Computed values

compound; space group; case; method; calculated energy band gap [eV]
Al5Se8; F-43m; (001) slab, 10.4-Å-thick slab; TM; 0.0
lead borophosphate (PbBPO5); P3221; -; r2SCAN; 5.0
IrPdGe; P4/nmm; (100) surface, 9.6 Å film; r2SCAN; 0.0
AuLaSrGe; F-43m; (110) slab, 10.6-Å-thick slab; WC; 0.0